First-principles data

Formula & Case & Functional & Remark & Result \\
\hline
reaction Mo(CH2CHCH2)Cp(CO)2* → Mo(CH2CHCH2)(CO)2* + (Cp)* on Mo(321) precovered with 10.8 H per nm² & 1.67 nm² cell & RPBE//rev-vdW-DF2 & an adsorbate's ring lies on the surface, and has nearly left its metal; the barrier may be too high, as the path starts above the reactants' lowest state; the reactant is unbound in this method, so this means little & transition-state energy relative to the adsorbed reactant 0.29 eV \\
dissociation of adsorbed SiH$_{3}$I into SiH$_{3}$* and I* on Si-terminated Mo$_{5}$Si$_{3}$(110) & - & RPBE//rev-vdW-DF2 & it probably has a faster way to split; only an estimate, as no saddle converged & transition-state energy relative to the adsorbed reactant 0.44 eV; E$_{TS}$ − E(gas-phase reactant) -0.11 eV \\
adsorbed Ru(acac)2(CO)$_{2}$ → adsorbed Ru(acac)(CO)$_{2}$ + adsorbed acac on Ru(0001) pre-covered by O at 7.5 nm⁻² & 1.59 nm² cell, acac: acetylacetonate & optB88-vdW//rev-vdW-DF2 & the same calculation in rev-vdW-DF2 missed its lab check on clean surfaces' barriers; only an estimate, as no saddle converged & transition-state energy relative to the adsorbed reactant 0.78 eV \\
reaction MoH2Cp2* → MoHCp2* + H* on Si-terminated tetragonal MoSi2(112) precovered with 3.6 N(CH3)2 per nm² & 1.65 nm² cell & optB88-vdW//rev-vdW-DF2 & the same calculation in rev-vdW-DF2 missed its lab check on clean surfaces' barriers & transition-state energy relative to the adsorbed reactant 0.85 eV \\
splitting of surface-bound SiH$_{3}$Cl into adsorbed SiH$_{2}$Cl and one hydrogen adatom on the silicon-terminated (111) face of NiSi$_{2}$ precovered with 9.5 chlorine atoms per square nanometer & 1.15 nm² cell & rev-vdW-DF2 & this method missed its lab check on clean surfaces' barriers; the surface itself rearranges; the layer rearranges into a higher form than its reference, and a lower one may exist & transition-state energy relative to the adsorbed reactant 1.82 eV; E$_{TS}$ − E(separately adsorbed products) 1.13 eV; E$_{TS}$ − E(gas-phase reactant) 1.57 eV \\
PtF$_{4}$* → PtF$_{3}$* + F* on Si-terminated PtSi(011) (b < a < c) with 12.7 Pt nm⁻² preadsorbed & 1.58 nm² cell & RPBE//rev-vdW-DF2 & the surface itself rearranges; the layer rearranges into a lower form than its reference; an adsorbed state may be short-lived; the layer has a lower arrangement that the search missed; counts from the reactant's rearranged layer; the top may be too high, as its layer is in a higher form than the reactant's; the layer is metastable; the top lies below the separated reactants or products & transition-state energy relative to the adsorbed reactant -0.20 eV \\
reaction Ti(CH3)2Cp2* → Ti(cyclo[CCHCHCHCH])(CH3)2(Cp)* + H* on Si-terminated C54-TiSi2(111) precovered with 13.2 H per nm² & 1.82 nm² cell & optB88-vdW//rev-vdW-DF2 & the same calculation in rev-vdW-DF2 missed its lab check on clean surfaces' barriers; the surface itself rearranges; the layer rearranges into a lower form than its reference; the layer has a lower arrangement that the search missed; counts from the reactant's rearranged layer; the top may be too high, as its layer is in a higher form than the reactant's; the search may have missed a lower arrangement of the layer; may include a further rebuilding of the surface & transition-state energy relative to the adsorbed reactant 1.74 eV \\
the reaction SiF2* → SiF* + F* on Co/Si-terminated CoSi2(110) & - & r²SCAN+rVV10//rev-vdW-DF2 & the same calculation in rev-vdW-DF2 missed its lab check & transition-state energy relative to the adsorbed reactant 0.78 eV; E$_{TS}$ − E(gas-phase reactant) -1.67 eV \\
CH$_{3}$CHCH* dissociation to CH$_{3}$CCH* + H* at the (100) surface of iridium & - & RPBE//rev-vdW-DF2 & - & transition-state energy relative to the adsorbed reactant 0.10 eV \\
1,3-cyclohexadiene dissociation (C6H8* → cyclo-CH$_{2}$CHCHCHCHCH* + H*) on Cu(111) & chd: 1,3-cyclohexadiene & optB88-vdW//rev-vdW-DF2 & the same calculation in rev-vdW-DF2 missed its lab check & transition-state energy relative to the adsorbed reactant 0.84 eV; E$_{TS}$ − E(gas-phase reactant) 0.09 eV \\
the reaction Ti(HN(CH3)2)(N(CH3)2)2CpN* → Ti(N(CH3)2)2CpN* + HN(CH3)2* on N/Ti-terminated TiN(100) & - & r²SCAN+rVV10//rev-vdW-DF2 & the same calculation in rev-vdW-DF2 missed its lab check; only an estimate, as no saddle converged & transition-state energy relative to the adsorbed reactant 0.27 eV \\
Al(CH$_{3}$)F* → Al(CH$_{3}$)* + F* on Al/Rh-terminated RhAl(110) with 6.9 Al(CH$_{3}$)/nm² preadsorbed & 1.01 nm² cell & r²SCAN+rVV10//rev-vdW-DF2 & the same calculation in rev-vdW-DF2 missed its lab check on clean surfaces' barriers; the layer rearranges into a higher form than its reference, and a lower one may exist; an adsorbed state may be short-lived; the saddle has no imaginary mode on a rigid slab; the surface itself rearranges & transition-state energy relative to the adsorbed reactant 1.80 eV \\
reaction Rh(C2H4)2(acac)* → Rh(C2H4)(acac)* + C2H4* on Rh(211) precovered with 11.2 H per nm² & 1.78 nm² cell, acac: acetylacetonate & optB88-vdW//rev-vdW-DF2 & the same calculation in rev-vdW-DF2 missed its lab check on clean surfaces' barriers; DFT didn't follow the whole path & transition-state energy relative to the adsorbed reactant 0.19 eV; E$_{TS}$ − E(gas-phase reactant) -1.78 eV \\
CF$_{4}$* dissociation to CF$_{3}$* + F* at the (111) surface of platinum & - & optB88-vdW//rev-vdW-DF2 & the same calculation in rev-vdW-DF2 missed its lab check; the program warned about an electronic state & transition-state energy relative to the adsorbed reactant 2.48 eV; E$_{TS}$ − E(gas-phase reactant) 2.24 eV \\
dissociation of adsorbed SiH$_{2}$Cl into adsorbed SiH$_{2}$ and Cl on the Si/Ti-terminated Ti$_{5}$Si$_{3}$(0001) surface & - & r²SCAN+rVV10//rev-vdW-DF2 & the same calculation in rev-vdW-DF2 missed its lab check; run without spin, with rev-vdW-DF2's change with spin added; the program warned about an electronic state; the barrier may be too low, as DFT didn't follow the whole path & transition-state energy relative to the adsorbed reactant 0.57 eV \\
the reaction SiHBr2* → SiBr2* + H* on W(110) & - & rev-vdW-DF2 & this method missed its lab check; a reactant or product has no intact minimum; further bonds break past the saddle & transition-state energy relative to the adsorbed reactant 0.12 eV \\
reaction Ni(CH2CHCH2)(Cp)* → Ni(CH2CHCH2)* + (Cp)* on Al-terminated NiAl(100) & - & r²SCAN+rVV10//rev-vdW-DF2 & the same calculation in rev-vdW-DF2 missed its lab check & transition-state energy relative to the adsorbed reactant 0.18 eV; E$_{TS}$ − E(gas-phase reactant) -3.70 eV \\
reaction NiCp(NO)* → Ni(NO)* + (Cp)* on Ni/Si-terminated NiSi(111) precovered with 1.9 (Cp) per nm² & 1.54 nm² cell & r²SCAN+rVV10//rev-vdW-DF2 & the same calculation in rev-vdW-DF2 missed its lab check on clean surfaces' barriers; the surface itself rearranges; only an estimate, as no saddle converged & transition-state energy relative to the adsorbed reactant 1.70 eV; E$_{TS}$ − E(gas-phase reactant) -1.30 eV \\
dissociation of adsorbed AlH(CH$_{3}$) into adsorbed Al(CH$_{3}$) and H on the Al/Ru-terminated RuAl(110) surface & - & optB88-vdW//rev-vdW-DF2 & the same calculation in rev-vdW-DF2 missed its lab check; the top lies below the separated reactants or products & transition-state energy relative to the adsorbed reactant 0.07 eV \\
the reaction Hf(N(CH3)2)4(NH3)* → Hf(N(CH3)2)3(NH3)* + N(CH3)2* on Hf/N-terminated HfN(100) & - & optB88-vdW//rev-vdW-DF2 & the same calculation in rev-vdW-DF2 missed its lab check & transition-state energy relative to the adsorbed reactant 0.72 eV \\
CHNH–H bond-breaking step CHNH$_{2}$* → CHNH* + H* on Al-terminated D023-ZrAl$_{3}$(110) & - & RPBE//rev-vdW-DF2 & - & transition-state energy relative to the adsorbed reactant 1.09 eV \\
dissociation of adsorbed Al(CH$_{3}$)$_{2}$Cl into adsorbed Al(CH$_{3}$)Cl and CH$_{3}$ on Al/Cu-terminated η2-CuAl(001) (axis setting b < c < a) & - & rev-vdW-DF2 & this method missed its lab check & transition-state energy relative to the adsorbed reactant 0.55 eV; E$_{TS}$ − E(gas-phase reactant) -1.06 eV \\
surface reaction CH$_{3}$NCH_ads → CH$_{3}$N_ads + CH_ads on Ni$_{2}$Al$_{3}$(10$\bar{1}$1), Al termination & - & RPBE//rev-vdW-DF2 & - & transition-state energy relative to the adsorbed reactant 1.45 eV \\